a-InGaZnO (In:Ga:Zn = 5:1:6), O atom (bonded to 2 In and 1 Zn; 3.71 Å from the defect) at an O vacancy (charge 0; the missing O was bonded to 1 In and 3 Zn; nearest metals In at 1.8 Å, Zn at 1.9 Å, Zn at 2.1 Å, Zn at 2.7 Å and Zn at 3.7 Å) / r2SCAN meta-GGA (remark: not checked against measurements; a learned potential made the glass; with the core hole its sign may differ) / O 1s XPS binding energy shift (initial-state approximation) referenced to the mean of all O sites in the defect-free film -0.29 eV / initial-state O 1s core-level binding energy shift relative to the same atom in the defect-free structure -0.25 eV
amorphous In-Ga-Zn oxide (In:Ga:Zn = 2:1:3), O atom (bonded to 1 In and 3 Zn; 2.49 Å from the defect) at an O vacancy holding two H (charge 0; as two H on metals; the missing O was bonded to 3 In and 1 Zn; nearest metals In at 2.0 Å, Zn at 2.3 Å, In at 2.5 Å, In at 2.5 Å and Zn at 2.6 Å) / r2SCAN meta-GGA (remark: not checked against measurements; a learned potential made the glass; with the core hole its sign may differ) / O 1s XPS binding energy shift (initial-state approximation) referenced to the mean of all O sites in the defect-free film -0.44 eV / initial-state O 1s core-level binding energy shift relative to the same atom in the defect-free structure 0.07 eV